Computed values

compound	case	method	remark	binding energy (positive if bound) relative to a free NH2 radical, charge -1 before and after [eV]	NH2 dissociation energy to the free NH2 radical, Fermi level at the valence-band edge of GaAs [eV]	binding energy (positive if bound) relative to a free NH2 radical, Fermi level at mid-gap of GaAs [eV]	ΔEb (positive if bound) relative to a free NH2 radical for EF = E_CBM(GaAs) [eV]
an As dangling bond (backed by two Ga and one As) with added NH2 near the interface of Al2O3 on As-terminated GaAs(001)	1.2 Å into the GaAs from interface 2, the lower As-terminated (001) face of GaAs against Al2O3	HSE06	one site in one model; the site was built around H, so may be tight; a lower structure may be missing; the passivant also bonds to other atoms; not checked against measurements	1.12	2.41	1.79	1.16